Computed values

Crystal  Space group  Case  Theory  Result
Si4 V1 Zr1  No. 22  -  DFT (PBEsol)  V/N 14 Å³ per atom
MnP  -  (100) film, about 10 Å thick, with B for the outermost P  DFT (PBEsol)  net magnetic moment μ 0.8 μB per atom
B1 Co2 P1 W2  No. 31  -  TPSS  computed bandgap energy 0.0 eV
nickel monoaluminide  -  thin film exposing the (110) face, t ≈ 8 Å, outermost Al atoms replaced with Si  DFT (PBEsol)  electronic DOS in a window of about ±0.2 eV centered on the Fermi energy 0.443 states/eV per atom